- CrReCo2P2 [Pmn2_1]: PET-OMat-S (machine-learned potential) bulk modulus B 235 GPa
- AsSe [Fm-3m], constrained to the AsTe lattice: MACE-MPA-0 (machine-learned potential) bulk modulus B 30 GPa
- L21 ScNi2In: PET-OMat-S (machine-learned potential) bulk modulus B 122 GPa
- HfGe2SiO8 [C2/m]: SevenNet-0+D3(BJ) (machine-learned potential) bulk modulus B 219 GPa